Calculated properties

- wurtzite AlN in P63mc, Ge on Al's site next to a vacancy of Al, charge -1, spin 1/2, about Cs symmetry, nucleus: Al with 4 N at 1.87 to 1.93 Å, 1.87 Å from the atom with the most spin, mean of 2 alike: DD-PBE0 on HSE06 geometries (remark: the isotropic part lacks core polarization) isotropic ²⁷Al hyperfine coupling a -28.3 MHz, axial ²⁷Al hyperfine coupling b (A∥ = a + 2b) 0.94 MHz